DFT results

crystal & space group & system & functional & result \\
\hline
La2VMoN4 & P-6m2 & +2% biaxial strain in the (0001) plane & DFT-PBEsol & DOS near E_F (about ±0.2 eV) 0.396 states/eV per atom; ΔE vs. the undeformed cell 8.284 meV atom⁻¹; average in-plane stress (tensile positive) 5.191 GPa \\
trigonal Pt2Ru3 & P-3m1 & - & DFT-PBEsol & DOS near E_F (about ±0.2 eV) 1.413 states/eV per atom \\
rock-salt gallium telluride & - & - & DFT (LDA) & DOS near E_F (about ±0.2 eV) 0.418 states/eV per atom; average band velocity magnitude at E_F 11.01 10⁵ m/s \\
monoclinic Ag2NiPtSi4 & Pm & constrained to the PtPd2NiSi4 lattice & DFT-PBE & DOS near E_F (about ±0.2 eV) 0.378 states/eV per atom \\
monoclinic Ag4CuNiSn2 & Pm & -3.6% (001) biaxial strain, out-of-plane dimension fixed & DFT-PBEsol & DOS near E_F (about ±0.2 eV) 0.374 states/eV per atom \\
monoclinic Ge2HfSi2Ti & C2 & under uniaxial strain of +1.6% in the [001] direction, other dimensions fixed & DFT-PBE & DOS near E_F (about ±0.2 eV) 0.363 states/eV per atom; ΔE vs. the undeformed cell 3.747 meV atom⁻¹; uniaxial stress (tension positive) 4.646 GPa \\
monoclinic Ni2PdPtSi4 & Pm & (001) biaxial strain, ε = +0.8% & DFT (LDA) & DOS near E_F (about ±0.2 eV) 0.249 states/eV per atom; ΔE vs. the undeformed cell 1.631 meV atom⁻¹; average in-plane stress (tensile positive) 2.330 GPa \\
trigonal SiC (silicon carbide) & P3m1 & - & rSCAN & DOS near E_F (about ±0.2 eV) 0.253 states/eV per atom \\
KLaTa2O6 & P4/mmm & on the lattice of KLaV2O6 & WC & DOS near E_F (about ±0.2 eV) 0.244 states/eV per atom \\
LaRhGe3 & I4mm & - & WC & DOS near E_F (about ±0.2 eV) 0.332 states/eV per atom \\
MgPt & Pm-3m & - & WC & DOS near E_F (about ±0.2 eV) 0.487 states/eV per atom; average band velocity magnitude at E_F 6.787 10⁵ m/s \\
trigonal Ge2NiRu2Si & P3m1 & - & DFT-r2SCAN & DOS near E_F (about ±0.2 eV) 0.927 states/eV per atom \\
hexagonal AgGeSc & P-62m & - & DFT (LDA) & DOS near E_F (about ±0.2 eV) 0.190 states/eV per atom \\
trigonal C3Si2Sn & P3m1 & - & rev-vdW-DF2 & DOS near E_F (about ±0.2 eV) 0.294 states/eV per atom \\
A15 GeV3 & - & - & DFT-PBEsol & DOS near E_F (about ±0.2 eV) 1.468 states/eV per atom \\
cubic CInTi3 & Pm-3m & constrained to the Sc3InC lattice & DFT-r2SCAN & DOS near E_F (about ±0.2 eV) 0.823 states/eV per atom \\